Simulation summary

r²SCAN+rVV10 predicts that trigonal TiGeMoS4 (P321) has a formation energy of -0.98 eV per atom.